{"compound": "TiO2 in the rutile structure with Be on 1 of the Ti sites and 1 O site left vacant in 16 formula units", "system": "lowest arrangement found, stress-free, space group P1, the ideal rutile cell's axes a ≤ b, single domain at 0 K and fixed strain", "method": "r2SCAN+rVV10 with PBEsol's Born charges and ε∞", "remark": "this method missed its lab check; the rutile cell is partly reconstructed; the rutile cell can't hold a distortion that may lower it; the cell is polar, so this may be a frozen ferroelectric's response; undoped rutile TiO2 comes out much too soft", "mean static permittivity": 128, "static permittivity along a": 87.1, "static permittivity along b": 97.8, "static permittivity along c": 200}
{"compound": "rutile TiO2 with 1 Hf for Ti in 8 formula units", "system": "(110) film clamped to the lattice of SnO2, space group P1, the ideal rutile cell's axes a ≤ b, single domain at 0 K and fixed strain", "method": "DFT (PBEsol)", "remark": "the same calculation in r2SCAN+rVV10 missed its lab check; functionals give different space groups; for one orientation of the dopants; the cell is polar, so this may be a frozen ferroelectric's response; undoped rutile TiO2 comes out much too soft", "mean static permittivity": 119, "static permittivity normal to the film": 69.6, "static permittivity along a": 67.8, "static permittivity along b": 59.0, "static permittivity along c": 229}
{"compound": "P21/c monoclinic phase of Hf0.5Zr0.5O2 with Ce dopants occupying 12.5% of cation sites", "system": "clamped to the polar phase's (111) plane at +2% biaxial strain, in its own lowest orientation, one quasi-random Hf14Zr14Ce4O64 cell", "method": "r2SCAN meta-GGA", "remark": "not checked against measurements", "mean static permittivity (at fixed strain)": 22.5, "static permittivity normal to the film (at fixed strain, with its long axis at about 55° to the film's normal, its twofold axis at about 55° to the film's normal and the normal within its obtuse angle)": 23.3, "mean optical permittivity": 5.11, "lowest principal static permittivity (at fixed strain)": 19.6, "middle principal static permittivity (at fixed strain)": 23.4, "highest principal static permittivity (at fixed strain)": 24.5}
{"compound": "monoclinic (P21/c) ZrO2 with Sc on 12.5% of cation sites and F on 6.25% of anion sites", "system": "stress-free, one quasi-random Zr28Sc4O60F4 cell", "method": "r2SCAN+rVV10", "mean static permittivity (at fixed strain)": 18.6, "lowest principal static permittivity (at fixed strain)": 15.8, "middle principal static permittivity (at fixed strain)": 19.6, "highest principal static permittivity (at fixed strain)": 20.2}
{"compound": "gallium-doped tetragonal Hf0.5Zr0.5O2 (space group P42/nmc) with Ga on 6.25% of its cation sites and compensating vacancies on 1.56% of its O sites", "system": "clamped to the polar phase's (001) plane at -1% biaxial strain, in its own lowest orientation, one quasi-random Hf15Zr15Ga2O63 cell", "method": "DFT (PBEsol)", "remark": "the same calculation in r2SCAN+rVV10 missed its lab check; linear only in small fields", "mean static permittivity (at fixed strain)": 48.0, "static permittivity normal to the film (at fixed strain, with its fourfold axis in the film's plane)": 65.9, "lowest principal static permittivity (at fixed strain)": 19.5, "middle principal static permittivity (at fixed strain)": 58.3, "highest principal static permittivity (at fixed strain)": 66.2}
{"compound": "scandium-doped tetragonal ZrO2 (space group P42/nmc) with Sc on 6.25% of its cation sites and compensating vacancies on 1.56% of its O sites", "system": "stress-free, one quasi-random Zr30Sc2O63 cell", "method": "DFT-LDA", "remark": "the same calculation in r2SCAN+rVV10 missed its lab check", "mean static permittivity (at fixed strain)": 37.8, "lowest principal static permittivity (at fixed strain)": 21.6, "middle principal static permittivity (at fixed strain)": 45.4, "highest principal static permittivity (at fixed strain)": 46.6}
{"compound": "monoclinic (P21/c) ZrO2 with Gd on 6.25% of the cation sites, Sc on 6.25% of the cation sites and compensating vacancies on 3.12% of the O sites", "system": "stress-free, one quasi-random Zr28Gd2Sc2O62 cell", "method": "r2SCAN+rVV10", "mean static permittivity (at fixed strain)": 19.4, "lowest principal static permittivity (at fixed strain)": 16.7, "middle principal static permittivity (at fixed strain)": 19.8, "highest principal static permittivity (at fixed strain)": 21.6}
{"compound": "P21/c monoclinic phase of HfO2 with Ce dopants occupying 12.5% of cation sites", "system": "clamped to the polar phase's (111) plane at 0% biaxial strain, in its own lowest orientation, one quasi-random Hf28Ce4O64 cell", "method": "r2SCAN+rVV10", "remark": "not checked against measurements; the monoclinic phase is strongly distorted", "mean static permittivity (at fixed strain)": 48.6, "static permittivity normal to the film (at fixed strain, with its long axis at about 55° to the film's normal, its twofold axis at about 55° to the film's normal and the normal within its acute angle)": 32.5, "mean optical permittivity": 4.86, "lowest principal static permittivity (at fixed strain)": 18.1, "middle principal static permittivity (at fixed strain)": 25.6, "highest principal static permittivity (at fixed strain)": 102.0}
{"compound": "Ti-doped polar orthorhombic HfO2 (Pca2₁) with Ti on 6.25% of cation sites", "system": "(111) film at -2% biaxial strain, one quasi-random Hf30Ti2O64 cell", "method": "DFT (PBEsol)", "remark": "not checked against measurements", "mean static permittivity (at fixed strain)": 22.6, "static permittivity normal to the film (at fixed strain)": 24.5, "mean optical permittivity": 5.31, "static permittivity along the long axis a (at fixed strain)": 20.4, "static permittivity along b (at fixed strain)": 24.9, "static permittivity along the polar axis c (at fixed strain)": 22.7}
{"compound": "gadolinium-doped tetragonal HfO2 (space group P42/nmc) with Gd on 12.5% of its cation sites and compensating vacancies on 3.12% of its O sites", "system": "stress-free, one quasi-random Hf28Gd4O62 cell", "method": "DFT (PBEsol)", "remark": "the same calculation in r2SCAN+rVV10 missed its lab check; the tetragonal cell is distorted, and is tetragonal only on average; the cell is held, and may deform if free", "mean static permittivity (at fixed strain)": 40.2, "lowest principal static permittivity (at fixed strain)": 30.0, "middle principal static permittivity (at fixed strain)": 32.4, "highest principal static permittivity (at fixed strain)": 58.0}
{"compound": "Al-doped anatase TiO2 with 2 Al substituting for Ti and 1 oxygen vacancy per 8 formula units", "system": "lowest arrangement found, (001) film at +2% biaxial strain, space group P-1, the ideal anatase cell's axes a ≤ b, single domain at 0 K and fixed strain", "method": "r2SCAN+rVV10 with PBEsol's Born charges and ε∞", "remark": "this method missed its lab check", "mean static permittivity": 18.4, "static permittivity normal to the film": 17.4, "static permittivity along a": 16.4, "static permittivity along b": 21.5, "static permittivity along c": 17.4}
{"compound": "anatase-phase TiO2 with 1 Y substituted for Ti and 1 H inserted interstitially in a cell of 16 formula units", "system": "lowest arrangement found, stress-free, space group Pm, the ideal anatase cell's axes a ≤ b, single domain at 0 K and fixed strain", "method": "DFT (PBEsol)", "remark": "the same calculation in r2SCAN+rVV10 missed its lab check", "mean static permittivity": 48.5, "static permittivity along a": 60.6, "static permittivity along b": 56.3, "static permittivity along c": 28.8}
{"compound": "vacancy-compensated Zn-doped Hf0.5Zr0.5O2 (monoclinic, P21/c) with 3.12% Zn on cation sites and 1.56% vacancies on O sites", "system": "clamped to the polar phase's (001) plane at +2% biaxial strain, in its own lowest orientation, one quasi-random Zr16Hf15ZnO63 cell", "method": "r2SCAN meta-GGA", "remark": "not checked against measurements", "mean static permittivity (at fixed strain)": 18.7, "static permittivity normal to the film (at fixed strain, with its long axis in the film's plane and its twofold axis in the film's plane)": 20.9, "mean optical permittivity": 4.65, "lowest principal static permittivity (at fixed strain)": 15.9, "middle principal static permittivity (at fixed strain)": 19.2, "highest principal static permittivity (at fixed strain)": 21.0}
{"compound": "polar orthorhombic (Pca21) HfO2 with Y on 6.25% of the cation sites, Gd on 6.25% of the cation sites and compensating vacancies on 3.12% of the O sites", "system": "stress-free, one quasi-random Hf28Y2Gd2O62 cell", "method": "r2SCAN+rVV10", "mean static permittivity (at fixed strain)": 21.7, "static permittivity along the long axis a (at fixed strain)": 19.1, "static permittivity along b (at fixed strain)": 22.0, "static permittivity along the polar axis c (at fixed strain)": 23.9}
{"compound": "tetragonal (P42/nmc) HfO2 with In on 3.12% of the cation sites and Ta on 3.12% of the cation sites", "system": "stress-free, one quasi-random Hf30InTaO64 cell", "method": "HSE06 hybrid DFT", "remark": "the same calculation in r2SCAN+rVV10 missed its lab check; the tetragonal cell is distorted, and is tetragonal only on average; the cell is held, and may deform if free; linear only in small fields; functionals disagree widely", "mean static permittivity (at fixed strain)": 30.6, "lowest principal static permittivity (at fixed strain)": 18.8, "middle principal static permittivity (at fixed strain)": 29.3, "highest principal static permittivity (at fixed strain)": 43.8}
{"compound": "Sc-substituted polar orthorhombic Hf0.5Zr0.5O2 with Sc on 12.5% of cation sites and 3.12% of the O sites vacant to compensate it", "system": "(111) film at +2% biaxial strain, one quasi-random Hf14Zr14Sc4O62 cell", "method": "r2SCAN+rVV10", "remark": "not checked against measurements; the polar phase is strongly distorted", "mean static permittivity (at fixed strain)": 33.4, "static permittivity normal to the film (at fixed strain)": 29.2, "mean optical permittivity": 4.79, "static permittivity along the long axis a (at fixed strain)": 21.0, "static permittivity along b (at fixed strain)": 29.6, "static permittivity along the polar axis c (at fixed strain)": 49.4}
{"compound": "monoclinic (P21/c) Hf0.5Zr0.5O2 with Y on 6.25% of the cation sites and Ta on 6.25% of the cation sites", "system": "stress-free, one quasi-random Hf14Zr14Y2Ta2O64 cell", "method": "DFT (PBEsol)", "mean static permittivity (at fixed strain)": 19.9, "lowest principal static permittivity (at fixed strain)": 16.2, "middle principal static permittivity (at fixed strain)": 20.7, "highest principal static permittivity (at fixed strain)": 22.7}
{"compound": "monoclinic (P21/c) ZrO2 with Ba on 3.12% of the cation sites and compensating vacancies on 1.56% of the O sites", "system": "clamped to the polar phase's (001) plane at +1% biaxial strain, in its own lowest orientation, one quasi-random Zr31BaO63 cell", "method": "r2SCAN+rVV10", "remark": "not checked against measurements", "mean static permittivity (at fixed strain)": 20.9, "static permittivity normal to the film (at fixed strain, with its long axis along the film's normal and its twofold axis in the film's plane)": 17.5, "mean optical permittivity": 4.90, "lowest principal static permittivity (at fixed strain)": 17.1, "middle principal static permittivity (at fixed strain)": 22.8, "highest principal static permittivity (at fixed strain)": 23.0}
{"compound": "Sr-substituted polar orthorhombic HfO2 with Sr on 3.12% of cation sites and 1.56% of the O sites vacant to compensate it", "system": "(001) film at -2% biaxial strain, one quasi-random Hf31SrO63 cell", "method": "DFT (PBEsol)", "remark": "not checked against measurements", "mean static permittivity (at fixed strain)": 20.8, "static permittivity normal to the film (at fixed strain)": 22.1, "mean optical permittivity": 5.10, "static permittivity along the long axis a (at fixed strain)": 18.7, "static permittivity along b (at fixed strain)": 21.8, "static permittivity along the polar axis c (at fixed strain)": 22.1}
{"compound": "tetragonal (P42/nmc) HfO2 with Ca on 3.12% of the cation sites and compensating vacancies on 1.56% of the O sites", "system": "clamped to the polar phase's (111) plane at -3% biaxial strain, in its own lowest orientation, one quasi-random Hf31CaO63 cell", "method": "DFT (PBEsol)", "remark": "the same calculation in r2SCAN+rVV10 missed its lab check; the tetragonal cell is distorted, and is tetragonal only on average", "mean static permittivity (at fixed strain)": 24.9, "static permittivity normal to the film (at fixed strain, with its fourfold axis at about 55° to the film's normal)": 26.5, "lowest principal static permittivity (at fixed strain)": 17.1, "middle principal static permittivity (at fixed strain)": 26.6, "highest principal static permittivity (at fixed strain)": 31.1}
{"compound": "Gd-substituted polar orthorhombic HfO2 with Gd on 6.25% of cation sites and 1.56% of the O sites vacant to compensate it", "system": "stress-free, one quasi-random Hf30Gd2O63 cell", "method": "DFT-LDA", "mean static permittivity (at fixed strain)": 21.4, "static permittivity along the long axis a (at fixed strain)": 19.0, "static permittivity along b (at fixed strain)": 23.1, "static permittivity along the polar axis c (at fixed strain)": 22.1}
{"compound": "Ruddlesden-Popper form of Sr2TiO4", "system": "(001) film clamped to the lattice of SrVO3, space group I4/mmm, the ideal Ruddlesden-Popper cell's axes a ≤ b, single domain at 0 K and fixed strain", "method": "DFT-LDA", "remark": "the same calculation in r2SCAN+rVV10 missed its lab check", "mean static permittivity": 37.2, "static permittivity normal to the film": 20.7, "static permittivity along a": 45.5, "static permittivity along b": 45.5, "static permittivity along c": 20.7}
{"compound": "Zr-doped o-HfO2 (Pca2₁) at 25% of the cation sites, with the dopants layered in successive adjacent cation planes perpendicular to b", "system": "stress-free, Hf24Zr8O64 cell", "method": "DFT (PBEsol)", "mean static permittivity (at fixed strain)": 23.2, "static permittivity along the long axis a (at fixed strain)": 20.6, "static permittivity along b (at fixed strain)": 25.7, "static permittivity along the polar axis c (at fixed strain)": 23.4}
{"compound": "(Y, Ta) co-doped monoclinic HfO2 (P21/c) with 12.5% Y and 12.5% Ta on the cation sites", "system": "stress-free, one quasi-random Hf24Y4Ta4O64 cell", "method": "HSE06 hybrid DFT", "mean static permittivity (at fixed strain)": 18.1, "lowest principal static permittivity (at fixed strain)": 15.0, "middle principal static permittivity (at fixed strain)": 18.5, "highest principal static permittivity (at fixed strain)": 20.6}
{"compound": "Pca2₁ Hf0.5Zr0.5O2", "system": "(001) film at +2% biaxial strain, one quasi-random Hf16Zr16O64 cell", "method": "r2SCAN+rVV10", "remark": "not checked against measurements", "mean static permittivity (at fixed strain)": 25.3, "static permittivity normal to the film (at fixed strain)": 25.7, "mean optical permittivity": 4.89, "static permittivity along the long axis a (at fixed strain)": 21.3, "static permittivity along b (at fixed strain)": 28.8, "static permittivity along the polar axis c (at fixed strain)": 25.7}
{"compound": "polar orthorhombic (Pca21) Hf0.5Zr0.5O2 with Ge on 3.12% of the cation sites and uncompensated vacancies on 3.12% of the O sites", "system": "stress-free, one quasi-random Zr16Hf15GeO62 cell", "method": "DFT (PBEsol)", "remark": "not checked against measurements", "mean static permittivity (at fixed strain)": 24.8, "mean optical permittivity": 5.61, "static permittivity along the long axis a (at fixed strain)": 21.3, "static permittivity along b (at fixed strain)": 27.3, "static permittivity along the polar axis c (at fixed strain)": 25.8}
{"compound": "(In, Cl) co-doped anatase TiO2 (1 In_Ti + 1 Cl_O in 8 f.u.)", "system": "lowest arrangement found, stress-free, space group P1, the ideal anatase cell's axes a ≤ b, single domain at 0 K and fixed strain", "method": "DFT-LDA", "remark": "the same calculation in r2SCAN+rVV10 missed its lab check; functionals give different forms of the anatase cell; functionals disagree on how polar it is; the cell is polar, so this may be a frozen ferroelectric's response; one mode may be slightly unstable", "mean static permittivity": 47.3, "static permittivity along a": 60.5, "static permittivity along b": 56.4, "static permittivity along c": 24.9}
{"compound": "Y-substituted polar orthorhombic HfO2 with Y on 6.25% of cation sites and 1.56% of the O sites vacant to compensate it", "system": "(001) film at 0% biaxial strain, one quasi-random Hf30Y2O63 cell", "method": "DFT-LDA", "remark": "not checked against measurements", "mean static permittivity (at fixed strain)": 21.2, "static permittivity normal to the film (at fixed strain)": 21.7, "mean optical permittivity": 5.09, "static permittivity along the long axis a (at fixed strain)": 18.9, "static permittivity along b (at fixed strain)": 22.9, "static permittivity along the polar axis c (at fixed strain)": 21.7}
{"compound": "vacancy-compensated HfO2:Al (space group P42/nmc, 6.25 at.% Al on a cation basis, 1.56% of O sites empty, dopants successively filling neighboring cation planes ⊥ b of the polar phase)", "system": "stress-free, Hf30Al2O63 cell", "method": "HSE06 hybrid DFT", "remark": "the same calculation in r2SCAN+rVV10 missed its lab check; the tetragonal cell is distorted, and is tetragonal only on average; the cell is held, and may deform if free; linear only in small fields", "mean static permittivity (at fixed strain)": 34.9, "lowest principal static permittivity (at fixed strain)": 20.2, "middle principal static permittivity (at fixed strain)": 40.2, "highest principal static permittivity (at fixed strain)": 44.2}
{"compound": "Mg-substituted polar orthorhombic ZrO2 with Mg on 3.12% of cation sites and 1.56% of the O sites vacant to compensate it", "system": "(111) film at +2% biaxial strain, one quasi-random Zr31MgO63 cell", "method": "r2SCAN+rVV10", "remark": "not checked against measurements", "mean static permittivity (at fixed strain)": 28.0, "static permittivity normal to the film (at fixed strain)": 27.5, "mean optical permittivity": 4.97, "static permittivity along the long axis a (at fixed strain)": 22.1, "static permittivity along b (at fixed strain)": 29.9, "static permittivity along the polar axis c (at fixed strain)": 31.9}
{"compound": "polar orthorhombic (Pca21) Hf0.5Zr0.5O2 with Si on 6.25% of the cation sites", "system": "stress-free, one quasi-random Hf15Zr15Si2O64 cell", "method": "r2SCAN meta-GGA", "mean static permittivity (at fixed strain)": 26.2, "static permittivity along the long axis a (at fixed strain)": 19.3, "static permittivity along b (at fixed strain)": 28.8, "static permittivity along the polar axis c (at fixed strain)": 30.4}
{"compound": "P21/c monoclinic HfO2 with 12.5% La and 6.25% Ge cation-site substitution and 3.12% compensating O-site vacancies", "system": "stress-free, one quasi-random Hf26La4Ge2O62 cell", "method": "DFT (PBEsol)", "mean static permittivity (at fixed strain)": 20.5, "lowest principal static permittivity (at fixed strain)": 16.8, "middle principal static permittivity (at fixed strain)": 21.4, "highest principal static permittivity (at fixed strain)": 23.5}